First-principles data

| formula | space group | case | method | remark | result |
|---|---|---|---|---|---|
| single N atom adsorbed on clean TiN(100) | - | - | transition-state theory on r2SCAN+rVV10 | this method missed its lab check on barriers; the program warned about an electronic state; the prefactor is assumed, and may be tenfold off | per-path rate constant for hopping in the lowest-barrier direction at 25 °C 37 s⁻¹; per-path rate constant for hopping in the lowest-barrier direction at 100 °C 8400 s⁻¹; per-path rate constant for hopping in the lowest-barrier direction at 250 °C 4.4e+06 s⁻¹; per-path rate constant for hopping in the lowest-barrier direction at 400 °C 1.5e+08 s⁻¹ |
| a-SiO$_{2}$ with an OH site density of 4.1 sites/nm² | - | reaction Ru(tmm)(CO)3 → Ru(tmm)(CO)2* + CO (Ru(tmm)(CO)3 = tricarbonyl(trimethylenemethane)ruthenium) at a full inhibitor layer of benzotriazole (bound by benzotriazole + OH* → C6H4N3* + H2O; 2.1 per nm²), less one molecule per cell,, 10 Pa gas pressure, 1.45 nm² cell | transition-state theory on r2SCAN+rVV10 | not checked against measurements; a lower path may exist; from a constrained structure, not a true saddle; one patch of a glass that a learned potential made; the reference layer relaxed to a lower form; the slab has a lower form; with estimated vibrations | common logarithm of the net per-site reaction rate in s⁻¹ at 150 °C, competition from other reactions ignored -19.4; common logarithm of the net per-site reaction rate in s⁻¹ at 250 °C, competition from other reactions ignored -16.0; common logarithm of the net per-site reaction rate in s⁻¹ at 350 °C, competition from other reactions ignored -13.7 |
| amorphous Si3N4 with 4.3 NH2 and 4.3 NH per nm² | - | HfCl4 adsorbed on a full inhibitor layer of 1,2,4-triazole (bound by triazole + NH2* → C2H2N3* + NH3; 3.4 per nm²), 1.16 nm² cell | transition-state theory on ωB97M-V//r2SCAN+rVV10 | not checked against measurements; one patch of a glass that a learned potential made; the slab has a lower form; with estimated vibrations | Arrhenius activation energy for molecular desorption (250 °C) 1.79 eV; base-10 logarithm of the rate constant for desorption of the intact molecule in s⁻¹ at 150 °C -3.3; base-10 logarithm of the rate constant for desorption of the intact molecule in s⁻¹ at 250 °C 0.8; base-10 logarithm of the rate constant for desorption of the intact molecule in s⁻¹ at 350 °C 3.5 |
| AlN(10$\bar{1}$0) with 1 ML of OH on Al and 1 ML of H on N (1 ML = one per top-layer atom of that element) | - | surface O atom (bonded to H and Al, and to Mo of the adsorbate; level with the adsorbate-free surface's top heavy atom) beside the adsorbed product of the step O-H* + MoO2Cl2 → O-MoO2Cl* + HCl, adsorbate coverage of 1.08 per nm² | PBEsol ΔSCF on r2SCAN+rVV10 geometries | its lab check passed, but had no case like this; the surface is metastable, as it has a lower form; the product may have lower forms | O 1s core ionization energy (relative to the vacuum level of the surface with no adsorbate, calibrated using one experimental peak) 536.59 eV |
| bare Ru(0001) | - | reaction Ru(acac)2(CO)2 → Ru(acac)2(CO)* + CO* (Ru(acac)2(CO)2 = bis(acetylacetonato)dicarbonylruthenium) at a full inhibitor layer of (dimethylamino)trimethylsilane (bound by SiMe3(NMe2) → SiC5H14N* + ½ H2; 1.9 per nm²), less one molecule per cell,, 1.57 nm² cell | rev-vdW-DF2//r2SCAN+rVV10 | not checked against measurements; from a constrained structure, not a true saddle; the inhibitors move aside, over an unknown barrier | transition-state energy relative to the separated reactants -2.34 eV; shift of the transition-state energy by the inhibitor, inhibited less uninhibited surface, each at its best site 0.66 eV |
| InGaZnO$_{4}$ (indium gallium zinc oxide) | P2/m, monoclinic | F in an interstitial position (F$_{i}$), cation-ordered cell, M = 2 μB at charge +1, M = 1 μB at charge 0, metastable structure in charge state 0 | HISS | the same atoms are lower as another defect; such values missed their lab check | vertical PL energy, conduction band electron captured by the defect at q = +1 1.63 eV; vertical optical ionization energy, hole to the valence band, initial charge state +1 2.42 eV |
| the gas-phase dissociative electron attachment e⁻ + Bi(OMe)3 → Bi(OMe)2 + OCH3⁻ | - | - | CCSD(T)//ωB97X-D3(BJ) | not checked against measurements | 0 K thermochemical threshold energy 1.32 eV |
| the reaction chain-C6* → CCCCC* + C* on Si-terminated CoSi2(111) | - | chain-C6: a chain of bare carbon atoms | optB88-vdW//rev-vdW-DF2 | the same calculation in rev-vdW-DF2 missed its lab check; the surface itself rearranges | transition-state energy relative to the adsorbed reactant 1.19 eV |
| the reaction NH2NH* → NH2* + NH* on Mo(321) | - | - | optB88-vdW//rev-vdW-DF2 | not checked against measurements | Δ$_{r}$E for separately adsorbed species -2.76 eV |
| the gas-phase ligand exchange TiI4 + SiH2Cl2 → TiClI3 + SiH2ClI | - | - | ωB97M-V//ωB97X-D3(BJ) | - | ratio of the Eckart tunneling-corrected to the uncorrected rate constant for the highest TS at 100 °C 1; ratio of the Eckart tunneling-corrected to the uncorrected rate constant for the highest TS at 200 °C 1; ratio of the Eckart tunneling-corrected to the uncorrected rate constant for the highest TS at 300 °C 1; ratio of the Eckart tunneling-corrected to the uncorrected rate constant for the highest TS at 400 °C 1 |
| α-Al2O3 | R-3c | Rh on Al's site, net spin 2 μB at charge -2 and 1 μB at charge -3 | DFT (r2SCAN) | one charge is never the lowest (negative U); this method missed its lab check | transition level ε(-2/-3) measured from the VBM 7.15 eV; transition level ε(-2/-3) measured down from the CBM 0.00 eV |
| monoclinic (P21/c) ZrO2 with La on 12.5% of the cation sites and compensating vacancies on 3.12% of the O sites | - | clamped to the polar phase's (001) plane at +2% biaxial strain, in its own lowest orientation, one quasi-random Zr28La4O62 cell | DFT (r2SCAN) | not checked against measurements | mean static k value at fixed strain 21.5; static out-of-plane κ at fixed strain, long and twofold axes in the film plane 24.0; average high-frequency dielectric constant ε$_{∞}$ 4.74; lowest eigenvalue of the clamped static dielectric tensor 18.6; intermediate principal clamped static permittivity ε^S 21.9; largest eigenvalue of the static dielectric tensor at fixed strain 24.0 |
| single adatom of Ru on Cu(100) with one quarter of its top-layer sites taken by Pd | - | - | r2SCAN+rVV10 | the added element's arrangement is assumed | energy change on exchange with a surface atom -0.452 eV |
| diamond cubic Si | Fd-3m | Ir on Si's site, in its lowest form at each charge | hybrid DFT (HSE06) | the spin is unsure | defect level E(0/-1) − E$_{v}$, hydrostatic strain with ΔV/V₀ = -1.5% 0.916 eV; defect level E(0/-1) − E$_{v}$, hydrostatic strain with ΔV/V₀ = +1.5% 0.939 eV; charge transition level ε(0/-1) relative to the VBM at -2% biaxial strain in the (001) plane, most favorable defect orientation 0.732 eV; charge transition level ε(0/-1) relative to the VBM at +2% biaxial strain in the (001) plane, most favorable defect orientation 0.704 eV; (0/-1) charge transition level above the VBM at -1% strain under uniaxial stress along [110], most favorable defect orientation 0.830 eV |
| monoclinic hafnium(IV) oxide | P2$_{1}$/c, monoclinic | Sn dopant on a Hf site (Sn$_{Hf}$), charge-state-specific ground-state geometry | HSEsol | the supercell may bias an open shell's anisotropy; not checked against measurements | dE_f/dε_∥ ((001) biaxial strain, tension positive, charge state +1, E$_{F}$ = E$_{VBM}$) 4 meV/%; linear coefficient of E$_{f}$(ε) for uniaxial stress in the [100] direction, ε > 0 in tension, charge state +1, ε$_{F}$ at the VBM 10 meV/% |
| indium gallium oxide (amorphous, 1 In per 1 Ga) | - | In atom (bonded to 6 O; 2.88 Å from the defect) at interstitial H (charge +1; as a hydroxyl; nearest metals In at 2.7 Å, In at 2.7 Å, Ga at 2.8 Å, In at 2.8 Å and In at 2.9 Å) | DFT (r2SCAN) | not checked against measurements; a learned potential made the glass; includes a lasting rearrangement of the glass; without the cell's charged background, about 0.2 eV higher per unit of positive charge; with the core hole its sign may differ | initial-state contribution to the In 1s binding energy shift from the average over In atoms in the defect-free film 0.18 eV; initial-state chemical shift of the In 1s XPS binding energy from the same atom's defect-free value 0.42 eV |
| TiSi$_{2}$ (titanium disilicide) | Fddd, orthorhombic | vacancy-assisted Ag migration, substituting for Ti, as a complex with a vacant Ti site, axes ordered a < b < c | DFT (r2SCAN) | this method missed its lab check; an upper bound | E$_{a}$ for diffusion at constant c$_{v}$ 3.78 eV |
| 4H-carborundum | P6$_{3}$mc, hexagonal | Pd dopant on a Si site (Pd$_{Si}$), polytype 4H, Si h-site, defect charge -1, spin 2S = 3, no carrier-phonon scattering, orientational average | HSE06 (partly with r2SCAN force constants) + T-matrix and Boltzmann transport | the same calculation in r2SCAN missed its lab check on dopants that give free carriers; the defect's scattering is probably a little low; leaves out scattering by the defect's spin or reorientation; from a small supercell, whose images affect the defect strongly | threshold defect concentration (10% decrease in lattice thermal conductivity κ$_{lat}$, 300 K) 1.2e+18 per cm³; threshold defect concentration (50% decrease in lattice thermal conductivity κ$_{lat}$, 300 K) 4.1e+19 per cm³ |
| Ru(CH$_{3}$)Cl(CO)$_{3}$* + H* → RuCl(CO)$_{3}$* + CH$_{4}$* on Al-terminated RuAl(100) | - | - | RPBE//rev-vdW-DF2 | this method puts whole depositions too far uphill | Δ$_{r}$E for separately adsorbed species -0.94 eV |
| gaseous SiH3(OSiMe3) | - | name: (trimethylsiloxy)silane | binary-encounter-Bethe (BEB) theory on Hartree-Fock orbitals with an ωB97M-V threshold | not checked against measurements | electron-impact ionization rate constant (Maxwellian EEDF, T$_{e}$ = 2 eV) 2.9e-16 m³/s; electron-impact ionization rate constant (Maxwellian EEDF, T$_{e}$ = 3 eV) 2.7e-15 m³/s; electron-impact ionization rate constant (Maxwellian EEDF, T$_{e}$ = 5 eV) 2e-14 m³/s; electron-impact ionization rate constant (Maxwellian EEDF, T$_{e}$ = 10 eV) 1.1e-13 m³/s |
| reaction cyclo[CCCHCHCH]* → CHCHCCCH* on Co/Si-terminated CoSi(100) precovered with 16.2 Si per nm² | - | supercell area of 1.17 nm² | harmonic transition-state theory on r2SCAN+rVV10//rev-vdW-DF2 | the same calculation in rev-vdW-DF2 missed its lab check on clean surfaces' barriers; the surface itself rearranges; the layer rearranges into a lower form than its reference; the barrier may be far too high, as the path may not begin at the reactant's lowest pose; the layer is metastable; the slab's lower magnetic state isn't used | log₁₀ of the forward rate constant k$_{f}$ (s⁻¹) at 200 °C -17.7; log₁₀ of the forward rate constant k$_{f}$ (s⁻¹) at 300 °C -12.4; log₁₀ of the forward rate constant k$_{f}$ (s⁻¹) at 400 °C -8.7 |
| gaseous CuCp(SMe2) | - | name: (cyclopentadienyl)(dimethyl sulfide)copper | r2SCAN-D4//ωB97X-D3(BJ) | not checked against measurements | adiabatic ionisation energy 6.67 eV; adiabatic electron affinity (AEA) with the anion as a loose complex of fragments 0.27 eV |
| vitreous Hf$_{2}$Si$_{2}$O$_{5}$N$_{2}$ | - | reaction Hf-O + HF → Hf-F + H-O of one molecule with one Hf-O bond, for a single 2.04 Å bond selected for its low transition-state energy, attacked Hf coordinated by 2 N and 3 O, leaving O by 3 Hf at 100° and 143° to that bond | transition-state theory on r2SCAN+rVV10 | not checked against measurements; a learned potential made the glass; the search is unsure in glasses with a metal; rough, as the saddle's unstable mode wasn't resolved; the attacked bond doesn't fully break; no tunnelling or back reaction | log₁₀ k (k in s⁻¹, from the reactant complex, 400 °C) 11.6; decadic logarithm of the rate in s⁻¹, normalised per bond, with the dissolved molecules in equilibrium with 1 bar of gas at 400 °C 11.1; log₁₀ k (k in s⁻¹, from the reactant complex, 900 °C) 11.9; decadic logarithm of the rate in s⁻¹, normalised per bond, with the dissolved molecules in equilibrium with 1 bar of gas at 900 °C 9.0 |
| reaction of SiH(CH$_{3}$)$_{3}$ with SiH$_{4}$ to form CH$_{3}$Si(CH$_{3}$)$_{2}$SiH$_{3}$ and H$_{2}$ in the gas phase | - | - | PW6B95-D3(BJ)//ωB97X-D3(BJ) | not checked against measurements | 298 K reaction enthalpy 13.9 kJ mol⁻¹ |
| gallium zinc oxide (amorphous, 5 Ga per 1 Zn) | - | O atom (bonded to 3 Ga; 3.42 Å from the defect) at an O vacancy holding two H (charge +2; as one H on metal and a hydroxyl; the missing O was bonded to 2 Ga and 2 Zn; nearest metals Ga at 1.8 Å, Zn at 2.2 Å, Ga at 2.3 Å, Zn at 2.5 Å and Ga at 3.2 Å) | HSE06 on r2SCAN geometries | such values missed their lab check; a learned potential made the glass | ¹⁷O C_Q 6.25 MHz |
| aqueous [NbO(NH$_{2}$OH)(OH)$_{3}$(H$_{2}$O)] complex | - | distorted octahedral, singlet, ligand bound by 1 O on N, protonated at amine N; ligand, in any protonation state: hydroxylamine | B3LYP-D4/C-PCM with no outer waters | - | highest normal-mode frequency (harmonic) 3835 cm-1 |
| zinc-blende SiGe | F-43m | interstitial Si, an ordered alloy, charge 0, atom: Ge with 2 Ge at 2.43 to 2.63 Å and 5 Si at 2.48 to 2.92 Å, part of the defect | PBEsol ΔSCF on r2SCAN geometries | such values missed their lab check; one k-point can split like atoms by about 0.3 eV | Ge 2p core-level shift (CLS) referenced to the ideal bulk crystal -0.03 eV |
| M-phase (P21/c) Hf$_{0.5}$Zr$_{0.5}$O$_{2}$ (001) film with 6 layers of metal ions and vacuum on both sides | - | alternating Hf and Zr planes, 1 H$_{2}$O adsorbed per 27 Å² cell on each surface | one-shot HSE06 on r2SCAN+rVV10 orbitals and geometries | this method missed its lab check; sensitive to the arrangement of H; the k-mesh can miss a band edge | ionization energy (IE) from the bulk VBM to the higher of the two faces' vacuum levels 7.86 eV; ionisation potential from the bulk valence band maximum at the lower-vacuum-level face 7.76 eV |
| amorphous InGaZnO_x (In/Ga/Zn molar ratio 2/3/1) | - | O atom (bonded to 1 In, 1 Ga and 1 Zn; 3.43 Å from the defect) at interstitial H (charge -1; as a hydroxyl; nearest metals Ga at 2.5 Å, Ga at 2.6 Å, Ga at 2.6 Å, In at 2.9 Å and In at 2.9 Å) | DFT (r2SCAN) | such values missed their lab check; a learned potential made the glass; it may ionize in a larger cell; metals trap two of the electrons, and in HSE06 such forms are almost never as stable as charge +1 | ¹⁷O C_Q 4.95 MHz; asymmetry parameter η of the electric field gradient tensor 0.52 |
| MgO | Fm-3m | Mn on Mg's site, charge +2, 3 unpaired electrons, no free-carrier scattering, 1e20 defects/cm³ | PBEsol (partly with r2SCAN force constants) + T-matrix and Boltzmann transport | the same calculation in r2SCAN missed its lab check on dopants that give free carriers; the defect's scattering is probably a little low; leaves out scattering by the defect's spin or reorientation | ⟨τ$_{ph}$-def⁻¹⟩ at 2 THz (IFC perturbation only) 0.11 ns⁻¹; ⟨τ$_{ph}$-def⁻¹⟩ at 3 THz (IFC perturbation only) 0.50 ns⁻¹; ⟨τ$_{ph}$-def⁻¹⟩ at 4 THz (IFC perturbation only) 1.6 ns⁻¹; ⟨τ$_{ph}$-def⁻¹⟩ at 6 THz (IFC perturbation only) 25 ns⁻¹; ⟨τ$_{ph}$-def⁻¹⟩ at 8 THz (IFC perturbation only) 80 ns⁻¹; ⟨τ$_{ph}$-def⁻¹⟩ at 12 THz (IFC perturbation only) 150 ns⁻¹ |
| the aqueous cleavage of the Si-Ge bond of Si(OH)3-GeH3 (a cluster model of SiGe) by water | - | 3 further explicit waters, in pure water, associative path | PBE0-D3(BJ)/SMD//B3LYP-D4 | this method missed its lab check; the change with temperature is unreliable; ωB97M-V's barriers for Ge and SiGe are far above those from measured etch rates | per-bond log10 TST rate (rate in s⁻¹) in water alone at T = 80 °C 0.1; per-bond log10 TST rate (rate in s⁻¹) in water alone at T = 160 °C 0.8 |
| perovskite BaTiO$_{3}$:Sc,Ta (1 Sc_Ti + 1 Ta_Ti per 8 f.u.) | - | most stable configuration found, fully relaxed, monoclinic Cm, pseudocubic a ≤ b ≤ c | DFT-PBEsol | the same calculation in r2SCAN+rVV10 missed its lab check; the cell is polar, so this may be a frozen ferroelectric's response | soft-mode frequency ω$_{s}$ in the a direction 148 cm-1; frequency of the soft mode polarized along b 148 cm-1; frequency of the soft mode polarized along c 162 cm-1; fraction of the a-axis ionic permittivity due to the soft mode 0.23; soft-mode fraction of the ionic dielectric tensor component ε$_{ion}$,bb 0.23; ratio of the soft-mode dielectric strength to the ionic permittivity along c 0.25 |